Calculated properties

amorphous In-Zn-O with In:Zn = 1:3, In atom (with a share of the trapped electrons; neighbours O at 2.19, 2.27, 2.28 and 2.29 Å; nearest metal Zn at 2.55 Å; 2.57 Å from the defect) at interstitial H (charge -1; as a hydroxyl; nearest metals In at 2.6 Å, Zn at 2.7 Å, In at 2.7 Å, Zn at 2.9 Å and Zn at 2.9 Å) by r²SCAN (remark: a learned potential made the glass; it may ionize in a larger cell; metals trap two of the electrons, and in HSE06 such forms are almost never as stable as charge +1; includes a lasting rearrangement of the glass) -> n_s(defect) − n_s(no defect) within the same atom's sphere 0.15
CF2 on clean tetragonal SrTiO3(001) with an outermost TiO2 layer, adsorbed as the whole molecule, 0.83 per square nanometre by RPBE-D3//r2SCAN+rVV10 (remark: not checked against measurements; the real surface's reconstruction is left out; at best metastable, as a reacted form is lower in r2SCAN+rVV10) -> adsorption energy, negative when adsorption is favourable -1.75 eV
amorphous In-Zn oxide (In:Zn = 1:1), In atom (bonded to 5 O; 3.59 Å from the defect) at interstitial H (charge -1; as a hydroxyl; nearest metals In at 2.6 Å, In at 2.7 Å, In at 3.2 Å, In at 3.2 Å and In at 3.4 Å) by LAK on r2SCAN geometries (remark: such values missed their lab check, which had only other elements; a learned potential made the glass; it may ionize in a larger cell; metals trap two of the electrons, and in HSE06 such forms are almost never as stable as charge +1) -> ¹¹⁵In NMR quadrupolar coupling parameter C_Q -288 MHz
baddeleyite (ZrO2), (La(Zr)–C(O)) defect complex, charge +3, at a 3-fold site of O, C1 symmetry, local vibrational mode: the 3rd highest of 3 by r²SCAN (remark: its lab check passed, but had no case like this; the structure may be metastable in r2SCAN) -> harmonic frequency 863 cm-1, harmonic wavenumber ν̃ with the defect's carbon-12 atom replaced by carbon-13 858 cm-1
the reaction CC(O)CHC(CF2)O* → CC(O)CHC(CF)O* + F* on Al/Cu-terminated η2-CuAl(001) (axes b < c < a) by RPBE//rev-vdW-DF2 (remark: the surface itself rearranges) -> activation energy from the adsorbed reactant 0.28 eV
bare Ir(111), C atom (bonded to 3 H and C) of intact adsorbed (1,5-cyclooctadiene)(ethylcyclopentadienyl)iridium, coverage 0.63 per nm² by r2SCAN on r2SCAN+rVV10 geometries (remark: partly dissociated, with a bond stretched by over 18%; a charge-transfer final state, so the main line may lie higher) -> q_Bader(C) with the core hole (hole charge included) -1.09 e, increase in the adsorbate's Bader electron population with the core hole (an overestimate of the charge transfer) 0.59
orthorhombic Ta3N5 (Cmcm), Re(Ta), 8f site, CN = 6 (N), mean bond length 2.09 Å, elemental-referenced Δμ_Re = 0 eV and Δμ_Ta = -1.68 eV by r2SCAN with HSE06 band edges (remark: not checked against measurements) -> E_f(q = +2, E_F = E_VBM) -0.33 eV, E_f(q = +1, E_F = E_VBM) 1.05 eV, E_f(q = 0, E_F = E_VBM) 2.72 eV, E_f(q = -1, E_F = E_VBM) 4.72 eV, E_f(q = -2, E_F = E_VBM) 6.90 eV, E_f(q = -4, E_F = E_VBM) 11.94 eV
post-reactive complex for SiBr2(CH3)2 + Al(CH3)3 → SiBr(CH3)3 + Al(CH3)2Br (ligand exchange, gas phase), singlet state by PW6B95-D3(BJ)//ωB97X-D3(BJ) (remark: not checked against measurements) -> ΔH(298 K) relative to separated reactants -128.9 kJ/mol
bare NiSi(010), in the setting Pnma, whose b is the shortest axis, C atom (bonded to 3 H and N; one of 3 alike) of intact adsorbed NMe3, coverage 0.89 per nm² by r2SCAN+rVV10 (remark: the thin slab distorts; the surface is metastable, as it has a lower form) -> d(C–H) 1.09 Å, d(C–N) 1.48 Å, z − z(top heavy atom of the adsorbate-free surface) 2.4 Å
rutile GeO2 (P42/mnm), (Si(Ge)–Al(Ge)) defect complex, charge -1, atom: Al with 6 O at 1.89 to 1.91 Å, part of the defect by r2SCAN ΔSCF (remark: such values missed their lab check, which had only other elements) -> Al 2p core-level binding energy shift relative to substitutional Al on the Ge site in charge state -1 0.09 eV, initial-state contribution to the Al 2p core-level shift relative to substitutional Al on the Ge site in charge state -1 0.09 eV, core-hole screening contribution to the Al 2p binding-energy shift with respect to substitutional Al_Ge with charge -1 0.00 eV
bare Cu(100), N atom (bonded to 3 H, and to Cu of the surface) of intact adsorbed NH3, coverage 0.99 per nm² by r2SCAN ΔSCF on r2SCAN+rVV10 geometries (remark: not checked against measurements) -> N 1s BE shift from N with 3 bonded H neighbors in NH3 vapor (WF of the adsorbate-free surface added) -0.72 eV, initial-state N 1s binding energy shift (vs. N bound to 3 H in gaseous NH3, work function of the adsorbate-free surface added) 2.62 eV, final-state (FS) term of the N 1s CLS (ref. N bound to 3 H in NH3 gas, adsorbate-free surface WF added) -3.34 eV
Ir(C2H4)* → Ir* + C2H4* on the Al/Ir-terminated IrAl(110) surface with 5.9 AlCl nm⁻² preadsorbed, A = 1.02 nm² by rev-vdW-DF2 (remark: this method missed its lab check on clean surfaces' barriers; the layer rearranges into a higher form than its reference, and a lower one may exist; only an estimate, as no saddle converged; the clean surface's value is doubtful) -> ΔE_a,app (covered − clean), with gas-phase reference states -0.89 eV
sulfur atom adsorbed on the Al termination of Al3Ta(110), S areal density 1.4 nm⁻², minimum-energy site by rev-vdW-DF2 -> vibrational wavenumber of S in the frozen host (lowest of its three modes) 149 cm-1, vibrational wavenumber of S in the frozen host (intermediate mode of three) 269 cm-1, frozen-host frequency of the hardest of the three vibrational modes of the sulfur atom 318 cm-1
gaseous WHEt5, name: pentaethylhydridotungsten by B2GP-PLYP-D3(BJ)//ωB97X-D3(BJ) (remark: not checked against measurements; an electronic state is unsure) -> IP_vert 8.49 eV
monoclinic HfO2 (P21/c), Si on Hf's site next to Zr on Hf's site, charge +1, spin 1/2, about C1 symmetry, nucleus: Si with 5 O at 1.70 to 1.89 Å, part of the defect, 2.76 Å from the atom with the most spin by r2SCAN on HSE06 geometries (remark: the isotropic part lacks core polarization) -> ²⁹Si isotropic hyperfine coupling constant 16.9 MHz, ²⁹Si dipolar hyperfine coupling T (A∥ = a_iso + 2T) -0.49 MHz
rhombohedral LaAlO3 (R-3c), Co on Al's site, in its lowest form at each charge by r²SCAN (remark: rough, as the host's stress is far from linear; the supercell may bias an open shell's anisotropy; not checked against measurements) -> biaxial strain coefficient of the formation energy ((001) plane, tensile strain positive) in charge state -1, Fermi energy at the valence-band maximum -190 meV/%, strain derivative of the defect formation energy under uniaxial tension along [100], charge state -1, Fermi level at the VBM -43 meV/%
amorphous Ga-Zn-O with Ga:Zn = 1:1, O atom (bonded to 1 Ga and 2 Zn; 2.94 Å from the defect) at an O vacancy holding one H (charge -1; as H on metal; the missing O was bonded to 1 Ga and 2 Zn; nearest metals Ga at 1.7 Å, Zn at 2.0 Å, Zn at 2.3 Å, Zn at 2.8 Å and Ga at 3.6 Å) by HSE06 on r2SCAN geometries (remark: such values missed their lab check; a learned potential made the glass; it may ionize in a larger cell; metals trap two of the electrons) -> nuclear quadrupole coupling constant C_Q of ¹⁷O 5.27 MHz
bare a-InGaZnO4, one impact of a neutral 5 eV H atom, normal incidence (θ = 0°), target point 0.1 Å from the highest In atom, passing 1.69 Å from O at top level and 0.10 Å from In 1.2 Å beneath the top, slab held at 0 K by r2SCAN molecular dynamics (remark: one trajectory, not a mean; a learned potential made the glass) -> kinetic energy of the atoms remaining in or on the target in the last MD frame (79 fs) 0.08 eV, increase in potential energy at the end of the 79 fs run 0.19 eV, energy lost to the surrounding solid (modeled as damping) by the end of the simulation at 79 fs 0.00 eV
alpha-Al2O3 (R-3c), (F(O)–Cl(O)) defect complex, charge +1, spin 1/2, about C1 symmetry, nucleus: O with 4 Al at 1.85 to 1.98 Å, 1.85 Å from the atom with the most spin by HSE (remark: this charge is never the stable one) -> atomic p spin population ρ_p (PAW sphere) 0.015 electrons
Mo2C (Pbcn), Os migration by the vacancy mechanism, on Mo's site, paired with a vacancy of Mo, axes a < c < b by optB86b-vdW on r2SCAN geometries (remark: not checked against measurements; activation energies built on it missed their lab check) -> migration barrier within the (010) plane 2.75 eV, upper-bound activation energy for migration in three dimensions 2.89 eV, E_saddle,max (solute hops) − E_min (solute–vacancy pair) 2.48 eV
(0001)-oriented wurtzite Al0.67Sc0.33N between shorted (110)-oriented molybdenum electrodes, 8 cation planes thick, ordered alloy with zigzag chains of the rarer cation, bcc Mo strained to fit the film, abrupt single-domain model, with Hf in place of all the outermost cations at its top interface by TASK on r2SCAN+rVV10 geometries (remark: not checked against measurements) -> up-minus-down polarization difference in n-type SBH, averaged over both electrodes -0.21 eV
V_O in a-In-Sn-O (In:Sn = 9:1), site mean by DD-PBE0 (remark: a learned potential made the glass; not checked against measurements; some of its traps are shallow in r2SCAN, and may ionise in a larger cell; leaves out sites that trap nothing; at some sites another trap is over 1 eV lower) -> transition level ε(2+/0) measured down from the CBM -0.71 eV, trap depth below E_C of the (+2/0) level, after any downhill migration hop in each charge state -0.85 eV, ε(+2/0) referenced downward from E_CBM, both charge states constrained to one site -0.33 eV
B-Ta2O5 (C2/c), Fe(Ta), chemical potentials referenced to the elemental phases by rev-vdW-DF2 with HSE06 band edges (remark: not checked against measurements) -> formation energy (E_F = E_g/2) 6.99 eV, equilibrium charge state for a mid-gap Fermi level -2 e
aqueous conversion of [Ba(H2O)9]²⁺ (capped square antiprismatic, singlet) to [Ba(H2O)8]²⁺ (square antiprismatic, singlet), stoichiometry completed with H₂O(l) by ωB97M-V/SMD//B3LYP-D4 with 12 explicit outer waters and a learned potential's vibrations (remark: not checked against measurements; unsure by about 10 kJ/mol) -> standard free energy change ΔG° at 25 °C 4.0 kJ/mol
Co(0001) (clean), band of the bend of CH bonded to two C and Co (mixed with the bend of CH bonded to two C; the 2nd highest in wavenumber of 3 such; 2 modes per cell) at the reacting site after the step aniline → NHPh* + H* (aniline dissociates at a bond to H), simulation cell of 0.8 nm² by r2SCAN+rVV10 (remark: such values missed their lab check in r2SCAN+rVV10; the product may have lower forms) -> harmonic vibrational frequency (intensity-weighted average) 1112 cm-1, harmonic wavenumber after deuteration (H → D) 815 cm-1
wurtzite Zn0.67Mg0.33O with In on 4.17% of the cation sites and compensating vacancies on 2.08% of the cation sites, stress-free, one quasi-random Zn29Mg16In2O48 cell, single domain by r2SCAN+rVV10 (remark: this method missed its lab check; functionals disagree widely) -> d33 23.6 pm/V, piezoelectric strain coefficient d33,f of a laterally clamped film, along c 11.30 pm/V
4H-SiC, (C(Si)–B(Si)) defect complex, 4H polytype, charge +1, on the Si site with 4 C at 1.88 to 1.89 Å, atom: C with 4 C at 1.50 to 1.86 Å, part of the defect by PBEsol ΔSCF on r2SCAN geometries (remark: such values missed their lab check) -> C 1s BE shift referenced to the mean over C sites in the pristine host 3.75 eV
F-substituted monolayer MoS2 (1.4 F per nm² on S sites), recoil ejection of F from the surface, T = 0 K, cell area A = 1.40 nm², E_recoil = 5.063 eV, outward and ⊥ surface, F bound to 3 substrate Mo atoms, height −0.27 Å relative to the topmost atom, single trajectory by r2SCAN molecular dynamics (remark: the fragment may still share charge with the slab where its flight was stopped) -> potential energy gain after 7.73 fs 0.86 eV, potential energy gain after 16.59 fs 2.07 eV, potential energy gain after 25.3 fs 2.77 eV, potential energy gain after 37.49 fs 3.21 eV, potential energy gain after 51.49 fs 3.42 eV, potential energy gain after 64.27 fs 3.60 eV
gas-phase dissociative ionization e⁻ + AsH(NMe2) → AsH + NMe2⁺ (rearranged) + 2 e⁻ by CCSD(T)//ωB97X-D3(BJ) (remark: not checked against measurements) -> thermochemical threshold at 0 K 8.06 eV
RhSi (Pnma), Ga migration by the interstitial mechanism, axes b < a < c by optB86b-vdW on r2SCAN geometries (remark: not checked against measurements) -> energy barrier for migration parallel to [010] 0.53 eV, migration barrier within the (100) plane 0.92 eV, barrier to long-range 3D migration 1.65 eV, solution energy at the highest saddle point, relative to bulk Ga 2.89 eV, energy cost of the true interstitial over the most stable form, where it replaces a host atom on its site 0.48 eV, E_m for the direct interstitial mechanism, solute never residing on a host site 1.50 eV
gaseous Cu(dmap)(OOH), dmap: 1-dimethylamino-2-propoxide by ωB97M-V//ωB97X-D3(BJ) -> 2S+1 (ground state) 2
amorphous 3:2:1 indium-gallium-zinc oxide, O atom (bonded to 1 In and 2 Ga; 2.54 Å from the defect) at an O vacancy (charge 0; the missing O was bonded to 1 In, 1 Ga and 1 Zn; nearest metals Zn at 2.1 Å, In at 2.3 Å, Ga at 2.5 Å, Ga at 2.6 Å and Zn at 3.2 Å) by r²SCAN (remark: such values missed their lab check; a learned potential made the glass) -> nuclear quadrupole coupling constant C_Q of ¹⁷O 3.49 MHz, η_Q 0.53